compound  symmetry  system  functional  remark  IP [eV]  experimental value
Ge3SSeTe(11-20) slab  No. 156  4.0 Å film  r2SCAN  -  5.04  -
magnesium zinc oxide MgZn3O4  No. 160  (11-20) surface, 4.8 Å film  PBEsol  -  5.72  -
zinc-blende gallium(III) arsenide(110) slab  -  8.2 Å film  PBE  -  4.96  ionisation energy 5.56 eV (single crystal, (110) face, cleaved surface, photoelectric yield)
silicon dioxide(100) slab  No. 33  5.1 Å film  PBEsol  -  8.40  SiO2 (amorphous): ionisation energy 9.4 eV
Pb5SSe2Te2(11-20) slab  No. 160  8.8 Å film  PBEsol  -  4.77  -
tetradymite-type Sb2SeTe2  No. 166  two-dimensional crystal, 2 layers  LDA  -  4.97  -
Pb4SnSe5  R-3m  (11-20) surface, 6.6 Å film  LDA  -  4.40  -
Al5GaN6  P31m  (10-10) surface, 14.1 Å film  PBEsol  -  5.90  -
24H-CdI2  P3m1  sheet, 2 layers  PBE0@PBE  -  7.29  -
Ga2TeSe  No. 164  two-dimensional crystal, 2 layers  PBE+D3(BJ)  -  5.35  -
sodium lithium yttrium selenide NaLiY2Se4  No. 12  (010) surface, 10.1 Å film  HSE06@PBE  -  5.20  -
zinc-blende CuCl  F-43m  (110) surface, 9.4 Å film  r²SCAN+D3(BJ)  -  5.40  -
yttrium monoaluminate(11-20) slab  No. 167  5.3 Å film  PBE  -  6.23  -
TlBiSeTe(11-20) slab  No. 160  8.7 Å film  PBE  -  4.46  -
rock-salt lead sulphide(110) slab  -  4.3 Å film  PW91  -  4.86  PbS (Fm-3m): ionisation energy 5 eV (photoemission threshold)
BiSbTe3  No. 160  two-dimensional crystal, 2 layers  HSE06@PBE  doubtful  4.90  -
WSSe  No. 160  two-dimensional crystal, 4 layers  LDA  doubtful  5.83  -
beryllium dichloride  No. 164  two-dimensional crystal, 2 layers  optB88-vdW  -  7.86  -
hafnium orthosilicate(110) slab  No. 141  9.4 Å film  PBE  -  7.87  -
Al2PAs(11-20) slab  No. 160  7.9 Å film  PBE0@PBE  -  6.33  -
AlTaO4  C2/m  (100) surface, 5.8 Å film  PBEsol  -  7.68  -
ZrPI  -  two-dimensional crystal  r2SCAN  doubtful  6.86  -
AgBiPCl  No. 160  two-dimensional crystal, 1 layer  HSE06@PBE  doubtful  4.57  -
gallium aluminum phosphide Ga4AlP5  No. 119  (100) surface, 5.8 Å film  PBEsol  -  5.45  -